{"compound": "wurtzite ZnS", "space_group": "P6_3mc", "system": "titanium atom occupying a zinc lattice site, 1 out of 18", "method": "r2SCAN+D3(BJ)-ATM", "total spin moment per cell [μB]": 2, "maximum local spin moment [μB]": 1.484}
{"compound": "orthorhombic MgSiN2", "space_group": "Pna21", "system": "Au substituting for Si, 12.5% Au", "method": "DFT-LDA", "total spin moment per cell [μB]": 3, "maximum local spin moment [μB]": 0.739}
{"compound": "HPbSeBr", "space_group": "C2/m", "system": "tellurium atom occupying a bromine lattice site, 1 out of 6", "method": "optB88-vdW", "total spin moment per cell [μB]": 0.910, "maximum local spin moment [μB]": 0.223}
{"compound": "SnGe12Si3", "space_group": "Pm", "system": "In substituting for Ge (site 12 of 12), 1 in 24", "method": "AM05", "remark": "doubtful", "total spin moment per cell [μB]": 0.001, "maximum local spin moment [μB]": 0.000}
{"compound": "GaAlS2Se", "space_group": "Cm", "system": "neutral aluminum vacancy defect, supercell size: 30 atoms", "method": "DFT (PBEsol)", "remark": "doubtful: the moment doesn't fit the electron count, so bands are partly filled on this k-mesh", "total spin moment per cell [μB]": 0.555, "maximum local spin moment [μB]": 0.097}
{"compound": "La2Zr2O7", "space_group": "Fd-3m", "system": "Br substituting for O (next to 4 La), 1 in 28", "method": "DFT (PBEsol)", "total spin moment per cell [μB]": 1, "maximum local spin moment [μB]": 0.094}
{"compound": "RbMg4Sb3", "space_group": "P4/mmm", "system": "neutral Sb vacancy (4-fold site), 32-atom cell", "method": "PBEsol+D3(BJ)", "remark": "doubtful", "total spin moment per cell [μB]": 0.959}
{"compound": "ZnO", "space_group": "R3m", "system": "neutral zinc vacancy defect (site 1 of 4), supercell size: 32 atoms", "method": "r2SCAN+D3(BJ)-ATM", "remark": "doubtful: the moment doesn't fit the electron count, so bands are partly filled on this k-mesh", "total spin moment per cell [μB]": 1.756, "maximum local spin moment [μB]": 0.403}
{"compound": "titanite-type CaGe2O5", "space_group": "C2/c", "system": "Zn substituting for Ge (6-fold site), 1 in 8", "method": "PBEsol+D3", "total spin moment per cell [μB]": 2, "maximum local spin moment [μB]": 0.584}
{"compound": "In5GaAs4Sb2", "space_group": "Pmm2", "system": "neutral indium vacancy defect (site 1 of 5), supercell size: 24 atoms", "method": "r2SCAN meta-GGA", "remark": "doubtful: the moment doesn't fit the electron count, so bands are partly filled on this k-mesh", "total spin moment per cell [μB]": 1.148, "maximum local spin moment [μB]": 0.263}
{"compound": "M-type GdTaO4", "space_group": "C2/c", "system": "Re substituting for Ta, 25% Re", "method": "r2SCAN meta-GGA", "total spin moment per cell [μB]": 30, "maximum local spin moment [μB]": 6.945}
{"compound": "HfTi2Te6", "system": "V substituting for Ti in a sheet, 1 in 8", "method": "r2SCAN+rVV10", "remark": "doubtful: the moment doesn't fit the electron count, so bands are partly filled on this k-mesh", "total spin moment per cell [μB]": 2.694, "maximum local spin moment [μB]": 2.261}
{"compound": "FeVO4", "space_group": "I-4m2", "system": "tungsten atom occupying a vanadium lattice site, 1 out of 4", "method": "r2SCAN meta-GGA", "remark": "doubtful", "total spin moment per cell [μB]": 0.001, "maximum local spin moment [μB]": 3.703}
{"compound": "Sc2TaNbO8", "space_group": "C2", "system": "neutral Sc vacancy (site 1 of 2), 24-atom cell", "method": "DFT-LDA", "remark": "doubtful: the moment doesn't fit the electron count, so bands are partly filled on this k-mesh", "total spin moment per cell [μB]": 1.545, "maximum local spin moment [μB]": 0.423}
{"compound": "Zn2Si2P3As", "space_group": "C2", "system": "germanium atom occupying an arsenic lattice site, 1 out of 4", "method": "WC", "remark": "doubtful", "total spin moment per cell [μB]": 0.005, "maximum local spin moment [μB]": 0.002}
{"compound": "CsGeO6I", "space_group": "P312", "system": "neutral interstitial fluorine, supercell size: 27 atoms", "method": "BLYP", "total spin moment per cell [μB]": 1, "maximum local spin moment [μB]": 0.475}
{"compound": "stibnite Sb2S3", "space_group": "Pnma", "system": "As substituting for S (2-fold site), 1 in 24", "method": "DFT-LDA", "total spin moment per cell [μB]": 1, "maximum local spin moment [μB]": 0.546}
{"compound": "HgZn5S6", "space_group": "P3m1", "system": "Bi substituting for S (site 5 of 6), 1 in 24", "method": "r2SCAN meta-GGA", "remark": "doubtful: the moment doesn't fit the electron count, so bands are partly filled on this k-mesh", "total spin moment per cell [μB]": 0.778, "maximum local spin moment [μB]": 0.194}
{"compound": "Mo3S2Se4", "system": "arsenic atom occupying a sulfur lattice site (site 2 of 2) in a sheet, doped with 16.7% arsenic", "method": "r2SCAN meta-GGA", "total spin moment per cell [μB]": 1, "maximum local spin moment [μB]": 0.154}
{"compound": "HInO2", "space_group": "P2_13", "system": "neutral indium vacancy defect, supercell size: 64 atoms", "method": "TM", "total spin moment per cell [μB]": 3, "maximum local spin moment [μB]": 0.599}
{"compound": "zinc-blende InSb", "space_group": "F-43m", "system": "Nb substituting for In, 1 in 16", "method": "DFT (PBEsol)", "remark": "doubtful: the moment doesn't fit the electron count, so bands are partly filled on this k-mesh", "total spin moment per cell [μB]": 1.75, "maximum local spin moment [μB]": 1.137}
{"compound": "BeZnTe2", "space_group": "P-4m2", "system": "neutral interstitial hydrogen, supercell size: 32 atoms", "method": "r2SCAN meta-GGA", "total spin moment per cell [μB]": 1, "maximum local spin moment [μB]": 0.152}
{"compound": "BaVAsO6", "space_group": "P312", "system": "neutral Li interstitial, 27-atom cell", "method": "DFT (PBEsol)", "total spin moment per cell [μB]": 0.923, "maximum local spin moment [μB]": 0.247}
{"compound": "α-quartz SiO2", "system": "vanadium atom occupying a silicon lattice site, 1 out of 9", "method": "TPSS", "total spin moment per cell [μB]": 1, "maximum local spin moment [μB]": 0.890}
{"compound": "Mg2CdZnSe4", "space_group": "I-42m", "system": "arsenic atom occupying a selenium lattice site, 1 out of 16", "method": "r2SCAN meta-GGA", "remark": "doubtful", "total spin moment per cell [μB]": 0.333, "maximum local spin moment [μB]": 0.116}
{"compound": "Al4CO4", "space_group": "Cmc21", "system": "Mn substituting for Al (site 3 of 3), 1 in 24", "method": "DFT (PBEsol)", "total spin moment per cell [μB]": 4, "maximum local spin moment [μB]": 3.251}
{"compound": "LaAlWO6", "space_group": "P312", "system": "titanium atom occupying a lanthanum lattice site, 1 out of 6", "method": "r2SCAN meta-GGA", "total spin moment per cell [μB]": 1, "maximum local spin moment [μB]": 0.637}
{"compound": "Cr7Se8", "space_group": "C2/m", "system": "sulfur atom occupying a selenium lattice site (site 1 of 3), 1 out of 16", "method": "HISS", "total spin moment per cell [μB]": 6.667, "maximum local spin moment [μB]": 3.525}
{"compound": "two-layer pseudowollastonite (CaSiO3)", "system": "bismuth atom occupying a silicon lattice site (site 1 of 2), 1 out of 6", "method": "r2SCAN+D4", "total spin moment per cell [μB]": 1, "maximum local spin moment [μB]": 0.383}
{"compound": "zinc-blende AlAs", "system": "neutral arsenic vacancy defect, supercell size: 54 atoms", "method": "rVV10", "remark": "doubtful: the moment doesn't fit the electron count, so bands are partly filled on this k-mesh", "total spin moment per cell [μB]": 0.743, "maximum local spin moment [μB]": 0.031}
{"compound": "Ga3P2As", "space_group": "C2/m", "system": "neutral gallium vacancy defect (next to 1 Ga and 3 P), supercell size: 36 atoms", "method": "WC", "remark": "doubtful", "total spin moment per cell [μB]": 0.333, "maximum local spin moment [μB]": 0.076}
{"compound": "monoclinic NiWO4", "system": "gold atom occupying a nickel lattice site, 1 out of 4", "method": "DFT (PBEsol)", "remark": "not the ground state; doubtful: the moment doesn't fit the electron count, so bands are partly filled on this k-mesh", "total spin moment per cell [μB]": 5.615, "maximum local spin moment [μB]": 1.520}